First-principles data

orthorhombic Al2VO4 in #74; DFT-r2SCAN; ρ: 4.19 g/cc; energy relative to competing phases: 71 meV per atom; cohesion energy: 6.27 eV atom⁻¹
NaAsF4 in P21212; DFT-r2SCAN; ρ: 3.21 g/cc; energy relative to competing phases: 11 meV per atom
quadruple perovskite LaCu3Cr4O12; r2SCAN+U; ρ: 6.18 g/cc; energy relative to competing phases: -25 meV per atom
CrTaF8 in C2/c; r2SCAN+U; ρ: 3.91 g/cc; energy relative to competing phases: 65 meV per atom